According to PET-OMat-S+D3(BJ) (machine-learned potential), K2ThI5Br in Cm has a maximum zone-centre vibrational frequency of the computational cell of 170.1 1/cm. At the PBEsol level, tetragonal CsRbK2S2 in P4mm shows a maximum zone-centre vibrational frequency of the computational cell of 191.7 1/cm. At the r2SCAN level, monoclinic K2ScSbTeS3 in Pm shows a maximum zone-centre vibrational frequency of the computational cell of 283.2 1/cm and an E_mix (ref. K2ScSbTe4 and K2ScSbS4, both P2/m) of 40.10 meV atom⁻¹. According to MACE-MPA-0 (machine-learned potential), orthorhombic Ti2NbNi in Cmmm has a maximum zone-centre vibrational frequency of the computational cell of 233.0 1/cm. According to PBEsol, tetragonal HfCl4 in I41/amd has a maximum zone-centre vibrational frequency of the computational cell of 354.0 1/cm. At the MACE-MPA-0 (machine-learned potential) level, tetragonal CrWSb4 in I422 shows a maximum zone-centre vibrational frequency of the computational cell of 164.2 1/cm and an E_mix (ref. CrSb2 and WSb2, both I4/mcm) of -13.18 meV atom⁻¹. According to r²SCAN+D3(BJ), triclinic Be2Br3Cl in P1 has a maximum zone-centre vibrational frequency of the computational cell of 631.2 1/cm. At the HSE06 level, monoclinic ScSb3Ga4O12 in P2 shows a maximum zone-centre vibrational frequency of the computational cell of 796.6 1/cm. At the PBEsol level, triclinic CaHgAs in P-1 shows a maximum zone-centre vibrational frequency of the computational cell of 197.3 1/cm. At the HSEsol+SOC level, K2Li2STe in P4mm shows a maximum zone-centre vibrational frequency of the computational cell of 409.8 1/cm. At the r²SCAN+D4 level, Al5Ga3O12 in P1 shows a maximum zone-centre vibrational frequency of the computational cell of 791.8 1/cm and an E_mix (ref. Ga2O3 and Al2O3, both Pbcn) of 1.608 meV atom⁻¹. At the r2SCAN level, tetragonal NbVFe2Sb2 in P-4m2 shows a maximum zone-centre vibrational frequency of the computational cell of 344.3 1/cm and an E_mix (ref. NbFeSb and VFeSb, both F-43m) of 14.41 meV atom⁻¹. At the PBEsol level, monoclinic SiGe5N8 in Cc shows a maximum zone-centre vibrational frequency of the computational cell of 930.1 1/cm and an E_mix (ref. Si3N4 and Ge3N4, both P31c) of 0.110 meV atom⁻¹. According to PBEsol, Sr2H3Br in P-3m1 has a maximum zone-centre vibrational frequency of the computational cell of 1036 1/cm. At the HSE06 level, triclinic Mg6S3OSe2 in P1 shows a maximum zone-centre vibrational frequency of the computational cell of 437.4 1/cm and an E_mix (ref. Mg3S2Se and Mg3O2Se, both Cc) of 31.27 meV atom⁻¹. At the PET-OMat-S (machine-learned potential) level, rhombohedral TiRu2Al in R-3m (using the MnRu2Al cell parameters) shows a maximum zone-centre vibrational frequency of the computational cell of 352.1 1/cm. At the PBEsol level, monoclinic MgZnS2 in Cm shows a maximum zone-centre vibrational frequency of the computational cell of 355.5 1/cm. At the MACE-MPA-0 (machine-learned potential) level, scheelite LuNbO4 in I41/a shows a maximum zone-centre vibrational frequency of the computational cell of 774.2 1/cm. According to HSE06, monoclinic Pb2Sb2O4IBr in Pm has a maximum zone-centre vibrational frequency of the computational cell of 594.2 1/cm and an E_mix (ref. PbSbO2I and PbSbO2Br, both P21/m) of 2.368 meV atom⁻¹. According to PBEsol, triclinic Be2SiGeP3Sb in P1 has a maximum zone-centre vibrational frequency of the computational cell of 597.0 1/cm, an E_mix (ref. Be2Ge2P3Sb and Be2Si2P3Sb, both C2) of 0.309 meV atom⁻¹, a G_VRH of 58.55 GPa, a Young's modulus (Voigt–Reuss–Hill average) of 142.2 GPa, a Voigt-Reuss-Hill Poisson ratio ν_VRH of 0.214 and a v_L (polycrystal) of 6.566 km/s. According to PET-OMat-S (machine-learned potential), orthorhombic Pt2AgGa in Fmmm has a maximum zone-centre vibrational frequency of the computational cell of 194.5 1/cm. According to r2SCAN, BaCa2I6 in P-31m has a maximum zone-centre vibrational frequency of the computational cell of 185.2 1/cm. At the PET-OMat-S+D3(BJ) (machine-learned potential) level, ZnGa2S4 in I-42m shows a maximum zone-centre vibrational frequency of the computational cell of 362.8 1/cm. At the PET-OMat-S (machine-learned potential) level, tetragonal ZrTiAgCu in P4mm shows a maximum zone-centre vibrational frequency of the computational cell of 257.1 1/cm and an E_mix (ref. Ti2AgCu and Zr2AgCu, both P4mm) of 17.50 meV atom⁻¹.